First-principles data

seifertite (SiO$_{2}$)
functional: the RPA on formation and cohesion (on r2SCAN's orbitals)
formation energy E$_{f}$ at the RPA level: -2.89 eV atom⁻¹
RPA cohesive energy: 6.01 eV atom⁻¹
measured: SiO2 (phase not stated): formation enthalpy = -3.147 eV/atom (298.15 K, solid), cohesive energy = 6.41 eV per atom

Mn$_{5}$AgAs$_{2}$ (Amm2, orthorhombic)
functional: r2SCAN+rVV10
ρ: 6.80 g/cm^3
ΔE vs. competing phases: 95 meV per atom
E$_{coh}$: 3.52 eV atom⁻¹
DOS at E$_{F}$: 0.32 per eV per atom

ordered Sc$_{0.6}$In$_{0.4}$N (I4/mmm, tetragonal)
functional: r²SCAN
ρ: 6.07 g/cm^3
ΔE vs. competing phases: 92 meV per atom
E$_{coh}$: 5.34 eV atom⁻¹

InGaO (Pmma, orthorhombic)
functional: r²SCAN
net spin moment: 0.00 μB per atom